Simulation summary

| compound | space group | theory | result |
|---|---|---|---|
| InGa3AlP5 | R3m | DFT (PBEsol) | bulk modulus B 80 GPa |
| B2PN | P-4m2 | GFN1-xTB (tight binding) | average electron effective mass 0.62 m₀ |